First-principles data

r²SCAN predicts that an O atom (neighbours Ga at 1.84 Å (which has 4 O), Zn at 1.92 Å (4 O), In at 2.33 Å (4 O); 3.23 Å from the defect) at an O vacancy (charge +1; the missing O was bonded to 1 In, 1 Ga and 2 Zn; nearest metals In at 1.9 Å, Zn at 2.3 Å, Zn at 2.4 Å, Ga at 2.7 Å and Zn at 3.6 Å) in InGaZnO4 in a low-density amorphous state at 5.24 g/cm³ (remark: a learned potential made the glass; this form is never the stable one in HSE06) has a net s spin on the atom (in its PAW sphere) of 0.007 electrons and a net p spin on the atom (in its PAW sphere) of 0.063 electrons.